Simulation summary

| formula | system | functional | remark | ν̃_harm of the band's lowest-wavenumber component [cm-1] | ν̃_harm of the band's highest-wavenumber component [cm-1] | ω_harm for an E-field along the surface normal [cm-1] | ω_harm (E ∥ surface) [cm-1] |
|---|---|---|---|---|---|---|---|
| α-cristobalite SiO2(101) with 4.9 single silanols per nm² | band of the Si-O stretch of OH bonded to Si (mixed with the bend of OH bonded to Si; antisymmetric Si-O stretch of OH bonded to Si; 5 modes per cell) at the reacting site before the step Si-O-H* + HfCl4 → Si-O-HfCl3* + HCl (earlier: SiCl4 binds at O-H and loses Cl as HCl, then H2O replaces the grafted group's Cl with OH, releasing HCl (three times)), 1.6 nm² cell | r2SCAN+rVV10 | such values missed their lab check in r2SCAN+rVV10 | 886 | 951 | 927 | 913 |